1. amorphous Fe55B20Co13Al12: DFT-r2SCAN (remark: a learned potential made the glass) density 6.794 g/cm^3, ⟨CN⟩ 12.2, mean bond length ⟨d⟩ 2.477 angstrom, ΔE_form -0.0374 eV per atom